DFT results

| formula | symmetry | case | functional | remark | ΔE_f [eV/atom] |
|---|---|---|---|---|---|
| PdNi2P | Cmcm | - | MACE-MPA-0 (machine-learned potential) | - | -0.49 |
| MgHfAs2 | R3m | - | DFT (PBEsol) | - | -0.72 |
| In2S5 | C2/m | - | DFT-LDA | doubtful: it includes the strain energy of another functional's geometry | -0.35 |
| ZrGeO4 | P21/c | - | DFT (PBEsol) | - | -2.57 |
| Ag2BiSbO2S2 | Imma | - | r2SCAN+D4 | doubtful: it includes the strain energy of another functional's geometry | -0.74 |
| Ba2AuSb | P4/mmm | - | SevenNet-0 (machine-learned potential) | - | -0.92 |
| Sb7PS12 | Pm | - | TM | doubtful: it includes the strain energy of another functional's geometry | -0.32 |
| NbCoAl | Pnma | - | DFT (PBEsol) | - | -0.36 |
| Ca5Ir3O12 | P-62m | - | r2SCAN meta-GGA | - | -2.14 |
| CoPt8 | I4/mmm | - | PET-OMat-S (machine-learned potential) | - | -0.05 |
| Hf4Pd2Ag3Au3 | I4mm | - | DFT (PBEsol) | - | -0.52 |
| Sn3GeSe4 | P2/c | - | MACE-MPA-0 (machine-learned potential) | - | -0.37 |
| Cr2PdTe6 | P-31m | - | MS-B86bl | doubtful: it includes the strain energy of another functional's geometry | -0.30 |
| SrZrN2 | Imma | - | r2SCAN-L | doubtful: it includes the strain energy of another functional's geometry | -1.27 |
| Ca2AgIn | Fm-3m | - | r2SCAN meta-GGA | - | -0.41 |
| ScGeTe3 | P2_1/m | 2D slab, 1-layer | TM | doubtful: it includes the strain energy of another functional's geometry | -0.58 |
| Bi3PS3 | P2_1/m | - | PBEsol+D3(BJ) | doubtful: it includes the strain energy of another functional's geometry | -0.30 |
| Ru3Co6Cu5 | P3m1 | - | PET-OMat-S (machine-learned potential) | - | 0.14 |
| BeCd3Se4 | P-43m | - | LAK | - | -0.79 |
| Ra2MgF6 | I4/mmm | - | SOGGA | doubtful: it includes the strain energy of another functional's geometry | -3.66 |
| TiZr2Ga2 | P4/mbm | - | BLYP | doubtful: it includes the strain energy of another functional's geometry | -0.40 |
| Hf2TaS3Te3 | Cm | 2D slab, 1-layer | rMS-RPBEl | doubtful: it includes the strain energy of another functional's geometry | -0.99 |
| Y4SiSeS2 | P2/m | - | PET-OMat-S (machine-learned potential) | - | -1.71 |
| BaAlGaO4 | P6_3 | - | SevenNet-0+D3(BJ) (machine-learned potential) | - | -2.72 |